DFT results

## osarsite (OsAsS) (space group P21/c)
r2SCAN+rVV10 results
bulk modulus: 176 GPa

## TlYTe2 (space group R-3m), carriers: electrons
PBEsol, with HSE06's band energies results
electron mobility from full matrix elements, along the best axis: 41 cm²/(V s)
electron mobility in the basal plane, where the crystal is tetragonal, trigonal or hexagonal: 41 cm²/(V s)
electron mobility along c, where the crystal is tetragonal, trigonal or hexagonal: 27 cm²/(V s)
weighted electron mobility: 180 cm²/(V s)
momentum relaxation time of electrons: 18 fs
size of the Seebeck coefficient with 10¹⁸ electrons per cm³, by that model: 590 μV/K